Calculated properties

Q: What does spin-polarized r2SCAN+rVV10 on geometries relaxed without spin give for a short-circuited IrO2(100)/Hf0.5Zr0.5O2(001)/IrO2(100) capacitor with a polar Pca2_1 film and O-terminated electrodes (8 cation planes thick, ordered alloy, rutile IrO2 strained to fit the film, abrupt single-domain model, polarization counted from cubic fluorite, with 1 O removed for each outermost cation at its top interface, polarized away from the top interface) (remark: not checked against measurements; an electrode reconstructed; the reference film became distorted at an interface; includes any change in the interface's reconstruction)?
A: The uncorrected reaction energy for oxygen loss from the stoichiometric interface, referred to O2 at 0 K is 3.13 eV per O removed.

Q: What does RPBE on r2SCAN+rVV10 geometries give for the W/o-HfO2/W stack in short circuit ((001)-oriented Pca2_1 film, (110)-oriented metal) (8 cation planes thick, bcc W strained to fit the film, abrupt single-domain model, polarization counted from cubic fluorite, with 1 O removed for each outermost cation at its top interface, polarized away from the top interface) (remark: not checked against measurements; includes any change in the interface's reconstruction)?
A: The uncorrected reaction energy for oxygen loss from the stoichiometric interface, referred to O2 at 0 K is 3.62 eV per O removed.

Task: estimate the r2SCAN+rVV10 result for a shorted capacitor of polar (Pca21) ZrO2 (001) between Ti-ended TiN(111) electrodes (8 cation planes thick, rock-salt TiN strained to fit the film, abrupt single-domain model, polarization counted from cubic fluorite, with 1 O removed for each outermost cation at its top interface, polarized toward the top interface) (remark: not checked against measurements; the film became distorted at an interface; includes any change in the interface's reconstruction).
Answer: uncorrected reaction energy for oxygen loss from the stoichiometric interface, referred to O2 at 0 K 5.56 eV per O removed

Q: What does RPBE on r2SCAN+rVV10 geometries give for a shorted capacitor of polar (Pca21) HfO2 (001) between Mo(110) electrodes (8 cation planes thick, bcc Mo strained to fit the film, abrupt single-domain model, polarization counted from cubic fluorite, with 1/2 O removed for each outermost cation at its top interface, polarized toward the top interface) (remark: not checked against measurements; includes any change in the interface's reconstruction)?
A: The uncorrected reaction energy for oxygen loss from the stoichiometric interface, referred to O2 at 0 K is 4.19 eV per O removed.